When a neutral In antisite on the Ga site in GaInN₂ (P3m1, #156) (36-atom host supercell, chemical potentials taken from the elemental phases) is calculated with DFT (LDA), the E_f is 0.96 eV.
When a neutral Zr vacancy (next to 5 C and 1 N) in Zr2CN (P4/mmm) (48-atom cell, from the pure elements) is calculated with DFT-r2SCAN (remark: doubtful: it includes the strain energy of another functional's geometry), the E_f is 7.21 eV.
When a neutral Pt vacancy in PtPdTe2Se2 (Pm) (24-atom cell, from the pure elements) is calculated with DFT-PBE, the E_f is 1.83 eV.
When a neutral Si-on-Sn antisite (next to 3 Ge and 1 Si) in Sn2GeSi (P3m1) (32-atom cell, from the pure elements) is calculated with DFT-PBEsol, the E_f is 0.10 eV.
When a neutral Nb vacancy in a sheet of NbO₂ (36-atom supercell at +1% equibiaxial in-plane strain, niobium-rich environment) is calculated with DFT-PBEsol (remark: doubtful: it includes the strain energy of another functional's geometry), the E_f is 2.15 eV.
We ran vdW-DF-cx on a neutral O vacancy (site 5 of 6) in Zn₂MgO₃ (P3m1, #156) (36-atom host supercell, chemical potentials taken from the elemental phases) (remark: doubtful: it includes the strain energy of another functional's geometry) and found that its E_f is 4.07 eV.
When a neutral H interstitial in ScGaAl2O6 (R3) (40-atom cell, from the pure elements) is calculated with DFT (LDA) (remark: doubtful: it includes the strain energy of another functional's geometry), the E_f is 2.40 eV.
We ran SCAN on a neutral O vacancy (site 1 of 4) in Hf₃ZrO₈ (Pmmm, #47) (24-atom host supercell, chemical potentials taken from the elemental phases) (remark: doubtful: it includes the strain energy of another functional's geometry) and found that its E_f is 7.44 eV.